Crystal, Case, Theory, Remark, Minimum bond distance r_min(Ti–Si) [Å], Distance from Ti to its farthest bonded Si neighbor [Å], Substrate–adsorbate bond distance d(Ti–F) [Å]
bare (001) surface of C54-TiSi2, "surface Ti atom (bonded to 8 Si, and to F of the adsorbate; 0.2 Å above the adsorbate-free surface's top heavy atom; one of 2 alike) beside reacted SF4 (split into S (on Si and Ti), 3 × F (on Ti) and F (on Si and Ti)), surface concentration Γ = 0.64 nm⁻²", r2SCAN+rVV10, "the thin slab distorts; the surface is metastable, as it has a lower form; other products may be lower", 2.63, 2.85, 1.79